DFT results

## ordered In0.375Ga0.375Al0.25N (#6)
GFN1-xTB (tight binding) results
E_mix (ref. Ga3AlN4 and In3AlN4, both Pmc21): -49.61 meV per atom